According to r2SCAN, a Pt substitutional on Zn (Pt$_{\mathrm{Zn}}$) in wurtzite zinc oxide (space group P6$_{3}$mc) (neutral, Pt in an off-centre configuration, 2 unpaired electrons) (remark: rough, as an atom is too loosely held to be harmonic) has an on-site IFC of Pt (softest axis) of 8.5 eV/Å², a middle eigenvalue of the on-site force-constant matrix of Pt of 9.0 eV/Å² and a largest eigenvalue of the on-site force-constant matrix of Pt of 16.3 eV/Å².